{"compound": "a single W adatom on Cu(111) with Si in a quarter of its top layer", "method": "r2SCAN+rVV10", "remark": "functionals disagree on its spin; the added element's arrangement is assumed", "d_min(adatom–Cu) at the saddle point of the lowest-energy hopping path [Å]": 2.52, "zTS − z_top(clean) for the lowest-barrier hop [Å]": 2.05, "Bader charge at the saddle point for the most favorable hop [e]": 0.29, "magnitude of the adatom's Hirshfeld magnetic moment (spin only) at the easiest hop's transition state [μB]": 4.01}